Q: What does DD-PBE0 on HSE06 geometries give for the carbon-carbon pair (C_i–C_Si) in c-elemental silicon (charge 0, spin 1, about D2d symmetry, nucleus: Si with 4 Si at 2.35 to 2.36 Å, 7.22 Å from the atom with the most spin, mean of 8 alike) (remark: the isotropic part lacks core polarization)?
A: The isotropic ²⁹Si hyperfine parameter A_iso is -3.55 MHz and the anisotropic part b of the silicon-29 hyperfine interaction (where A∥ = a + 2b) is -0.35 MHz.